bare Ru(0001), reaction HfCp2Me2 → C12H15Hf* + H* (by C-H scission; HfCp2Me2 = bis(cyclopentadienyl)dimethylhafnium) at a full inhibitor layer of acetic acid (bound by AcOH → C2H3O2* + ½ H2; 7.6 per nm²), less one molecule per cell,, 1.57 nm² cell / optB88-vdW//r2SCAN+rVV10 (remark: not checked against measurements; a product has no bond to the surface, and might desorb; includes a rearrangement of the surface; other bonds change too; the inhibitors move aside, over an unknown barrier) / reaction energy before product desorption, relative to the separated reactants: 0.28 eV
bare Cu(110), reaction HfCl4 → HfCl3* + Cl* at a full inhibitor layer of aniline (bound by aniline → C6H6N* + ½ H2; 3.7 per nm²), 1.08 nm² cell / r2SCAN+rVV10 (remark: not checked against measurements; the inhibitors move aside, over an unknown barrier) / reaction energy before product desorption, relative to the separated reactants: -0.59 eV
wurtzite-phase ZnO(0001) hydroxylated to a coverage of 5.6 bridge-bonded OH per nm², reaction O-[C3H9Si]* + HfCl4 → O-HfCl3* + [C3H9Si]Cl at a full inhibitor layer of (dimethylamino)trimethylsilane (bound by SiMe3(NMe2) + H* → SiC3H9* + C2H7N; 2.8 per nm²), simulation cell cross-section 1.44 nm² / optB88-vdW//r2SCAN+rVV10 (remark: not checked against measurements; the polar slab has an unscreened field) / overall reaction energy, separated reactants to separated products: -1.37 eV
amorphous MoO3 with 4.1 OH per nm² (a model of molybdenum's native oxide), reaction MoCl5 → MoCl4* + Cl* at a full inhibitor layer of bis(dimethylamino)dimethylsilane (bound by SiMe2(NMe2)2 + H* → SiC4H12N* + C2H7N; 2.0 per nm²), less one molecule per cell,, 1.46 nm² cell / optB88-vdW//r2SCAN+rVV10 (remark: not checked against measurements; a surface atom is drawn up, over an unknown barrier; one patch of a glass that a learned potential made; the reference layer relaxed to a lower form) / reaction energy before product desorption, relative to the separated reactants: -1.34 eV